Calculated properties

According to r²SCAN+U, Sc₂V₃F₁₅ (No. 10) has a formation energy of -3.61 eV per atom.

According to GGA-PBEsol, NdThOs₃Si₃ (No. 129) (remark: 4f moments left out) has a net magnetic moment of 0.00 μB per atom.